Formula; Symmetry; System; Theory; Average volume per atom [Å3/atom]
monoclinic Hf1 Si8 Zr3; Cm; Imm2 site ordering; r2SCAN; 16.6
tetragonal Ba2 S4 Sc1; I4/mmm; -; SevenNet-l3i5 (machine-learned potential); 28.0
trigonal Ni2 Ru5 Si4; P3m1; -; r2SCAN; 13.0
trigonal Pt3 Se7 Te1 Zr1; P3m1; uniaxially strained by +3% along [11-20]; r²SCAN+D3(BJ); 22.8